DFT results

r2SCAN+U predicts that SrTiVO5 (C2/c) has a nearest neighbours (V–O) of 1.78 Å, a nearest neighbours (Ti–O) of 1.89 Å and a nearest neighbours (Sr–O) of 2.47 Å. r2SCAN meta-GGA gives SrY2PtO6 (P2_1/c) an electron density of states mass of 3.3 m_e, an effective density of conduction states at 300 K of 1.5e+20 per cm³, a distance to the next conduction band of 0.00 eV, a hole mass of 2.9 m_e, a hole density of states mass of 3.0 m_e and an effective density of valence states at 300 K of 1.3e+20 per cm³. r2SCAN meta-GGA gives V4Rh5Pt4 (I4/m) a magnetisation of 0.16 T and a spin polarisation at Fermi level of 23 %. r2SCAN meta-GGA gives Ba3YHf2O9 (P-3m1) a states at the Fermi level of 0.40 per eV per atom. r2SCAN+rVV10 shifted to the HSE06 gap predicts that Sr2MgP2 (Ibam) has a refractive index at long wavelengths of 2.63, an electronic permittivity of 6.92, a refractive index at 589 nm of 3.01, a birefringence at long wavelengths of 0.069, a birefringence at 589 nm of 0.246 and an onset of direct absorption at 1 per μm of 2.02 eV. r2SCAN meta-GGA gives Ba2CaPt2 (P4/mbm) a plasma frequency of 1.63 eV, a rms Fermi velocity of 3.75 ×10⁵ m/s, a resistivity times mean free path of 76.5 ×10⁻¹⁶ Ω m², a lowest plasma frequency of 1.27 eV, a highest plasma frequency of 1.78 eV and a resistivity times mean free path along best axis of 64.9 ×10⁻¹⁶ Ω m². r2SCAN meta-GGA predicts that Pa2AsON (P3m1) has a plasma frequency of 0.51 eV, a rms Fermi velocity of 1.08 ×10⁵ m/s, a resistivity times mean free path of 222 ×10⁻¹⁶ Ω m², a lowest plasma frequency of 0.42 eV, a highest plasma frequency of 0.65 eV and a resistivity times mean free path along best axis of 142 ×10⁻¹⁶ Ω m². r2SCAN meta-GGA gives Ca2Ir2GaAl (Ibam) a shear modulus of 31.1 GPa, a Young's modulus of 82.6 GPa, a Poisson ratio of 0.33, a density of 7.66 g/cm³, a hydrostatic bulk modulus of 79.6 GPa and a universal anisotropy index of 0.17.